First-principles data

tetragonal TiLa₂N₂TeS (I4mm) | OFR2 (remark: doubtful: it includes the strain energy of another functional's geometry) | energy of mixing from La2TiN2S2 and La2TiN2Te2 in the I4/mmm structure 8.982 meV/atom